Simulation summary

crystal, symmetry, system, experiment, method, remark, computed bandgap energy [eV]
2H-WS2, P63/mmc, +1.5% biaxial strain parallel to (0001), "unstrained WS2 (P63/mmc): band gap = 1.4 eV (bulk, indirect)", DD-RSH-CAM, -, 1.39
TaZrSe2Te2, P3m1, constrained to the ZrPtSe2Te2 lattice, -, SCAN+rVV10, -, 0.00
HgCdZnAsI3, Pm, -, -, DFT-HSE06, -, 1.71
CrAu4, C2/m, -, -, optB88-vdW, -, 0.00
Ga2GeSe, I-42d, -, -, DFT-HSE06, -, 1.10
NbNiCu2, Pmmn, -, -, HSEsol, -, 0.00
GaBAs2, R3m, -0.5% biaxial strain parallel to (10-10), -, DFT-HSE06, -, 1.03
ordered Ga0.6In0.4As0.8Sb0.2, Imm2, -, -, DFT-HSE06, -, 0.33
GaFeMn2, F-43m, -1% biaxial strain parallel to (001), -, DFT-PBEsol, doubtful, 0.00
GaInBa2O5, Ima2, -, -, DFT-PBEsol, -, 1.57
CsScSe2, P-3m1, -, -, DFT-HSE06, -, 2.33
NbTaSn2O7, Cm, -, -, DD-RSH-CAM, -, 3.01